Task: estimate the HSE06 ΔSCF on r2SCAN geometries result for the Y_Sn-In_Sn associate in alpha-SnO (charge 0, atom: Y with 4 O at 2.21 to 2.22 Å, part of the defect) (remark: such values missed their lab check, which had only other elements).
Answer: Y 3d XPS chemical shift vs. Y on the Sn site (q = +1) -0.32 eV